{"formula": "Ga1 In2 P3", "sg": "Cc, No. 9", "xc": "DFT (LDA)", "directional harmonic mean hole mass ⟨1/mh*⟩⁻¹ [m₀]": 0.154, "E − E(Imm2 ordering) [meV per atom]": -3.155}
{"formula": "niobium pentoxide", "sg": "Pmmn, No. 59", "case": "(010) biaxial strain, ε = +0.75%", "xc": "DFT-PBE", "directional harmonic mean hole mass ⟨1/mh*⟩⁻¹ [m₀]": 2.166}